Crystal  Symmetry  Case  Theory  Remark  Formation energy [eV]
Si5GeN8  Pm  neutral N vacancy (site 2 of 8), 28-atom cell, from the pure elements  DFT (PBEsol)  doubtful  5.27
chalcopyrite-type ZnGeP<sub>2</sub>  -  neutral antisite zinc on the phosphorus sublattice, supercell size: 32 atoms, reference: pure elements  vdW-DF  doubtful: it includes the strain energy of another functional's geometry  1.87
Ge3Si3N8  P-6  neutral Ge vacancy, 28-atom cell, from the pure elements  DFT (PBE)  doubtful: it includes the strain energy of another functional's geometry  8.19
ScBAs2  Cm  neutral O interstitial, 36-atom cell, from the pure elements  MACE-MPA-0 (machine-learned potential)  -  -3.41
ordered Ta<sub>0.5</sub>Nb<sub>0.5</sub>C  P4/mmm, #123  neutral niobium vacancy, supercell size: 32 atoms, reference: pure elements  DFT-LDA  -  5.02
RbMg<sub>2</sub>AsSe  I-4m2, #119  neutral native rubidium interstitial, 25-atom supercell, -1% in-plane biaxial strain, (001)-oriented in the ordered crystal's frame, pure-element reservoirs  DFT (PBEsol)  -  -0.31
TaWS4  P-6m2  neutral Ta-on-W antisite, 24-atom cell, from the pure elements  r2SCAN+rVV10  doubtful: it includes the strain energy of another functional's geometry  -0.87
ordered In<sub>0.75</sub>Ga<sub>0.25</sub>Se  P3m1, #156  neutral gallium vacancy, supercell size: 32 atoms, reference: pure elements  DFT-LDA  doubtful: it includes the strain energy of another functional's geometry  2.32